First-principles data

- TaNb₅Ru₆ in Immm: r2SCAN+SOC (remark: doubtful: it includes the strain energy of another functional's geometry) formation energy from the elements -0.34 eV atom⁻¹
- MgCdTi₂N₄ in Pc: DFT (PBEsol) formation energy from the elements -1.07 eV atom⁻¹